crystal, system, functional, remark, result
"hcp Ru(10-10) with 7.6 H atoms per nm², deposited at random and annealed", "mean of 2 samples, cut with its top layer 0.78 Å above the next, 92 Å² surface cell", PBEsol + Boltzmann transport, the same calculation in r2SCAN missed its lab check; the samples are probably one ordered structure, "diffuseness 1 - p of electron scattering (share of drift momentum lost, 0 if specular) 0.591; added resistivity times thickness per surface of a thick film (averaged over current directions) 4.01 μΩ cm nm; added resistivity times thickness per surface of a thick film (current along [1-210]) 4.83 μΩ cm nm; added resistivity times thickness per surface of a thick film (current along [0001]) 3.18 μΩ cm nm"
bcc W(110) under a monolayer of hexagonal BN, 114 Å² surface cell, PBEsol with spin–orbit coupling + Boltzmann transport, the same calculation in r2SCAN missed its lab check, "diffuseness 1 - p of electron scattering (share of drift momentum lost, 0 if specular) 0.068; added resistivity times thickness per surface of a thick film (averaged over current directions) 1.06 μΩ cm nm; added resistivity times thickness per surface of a thick film (current along [001]) 0.55 μΩ cm nm; added resistivity times thickness per surface of a thick film (current along [1-10]) 1.59 μΩ cm nm"